Calculated properties

orthorhombic Rb-Tl-Bi compound Rb3Tl3Bi2(0 1 0) surface [#63] by r2SCAN meta-GGA => work function 2.16 eV
MnCoB [Fmmm], (103) surface by r2SCAN meta-GGA => work function 4.66 eV
B2 CaPd(2 2 1) surface by r2SCAN meta-GGA => work function 3.02 eV
LiTi2O4 spinel(3 1 0) surface by r2SCAN meta-GGA => work function 3.34 eV
monoclinic Ta4BS5(1 0 0) surface [#12] by r2SCAN meta-GGA => work function 4.36 eV
tetragonal Mg-Au-In compound Mg7Au2In(1 1 0) surface [#123] by r2SCAN+rVV10 => work function 4.03 eV
tetragonal In4Sb3Se(1 0 5) surface [#139] by r2SCAN+rVV10 => work function 4.38 eV
V5C2 [C2/c], (310) surface by r2SCAN meta-GGA => work function 4.03 eV
orthorhombic niobium silicide (Nb6Si5) [#72], (2 5 1) surface plane by r2SCAN meta-GGA => work function 4.18 eV
ScZr4N [C2/c], (310) surface by r2SCAN meta-GGA => work function 3.48 eV
tetragonal strontium copper silicide (SrCu2Si2) [#139], (1 0 2) surface plane by r2SCAN meta-GGA => work function 3.16 eV
orthorhombic Zr-Au compound ZrAu(1 1 0) surface [#63] by r2SCAN+rVV10 => work function 3.17 eV
Y4TaN5 [I4], (130) surface by r2SCAN meta-GGA => work function 1.67 eV
orthorhombic Sc-Fe-Cd compound Sc6Fe2Cd(0 1 0) surface [#71] by r2SCAN meta-GGA => work function 2.92 eV
tetragonal Mn-Co-Al compound MnCo5Al4(1 0 5) surface [#123] by r2SCAN meta-GGA => work function 4.60 eV
ScRhSi2 [Pnma], (010) surface by r2SCAN meta-GGA => work function 4.30 eV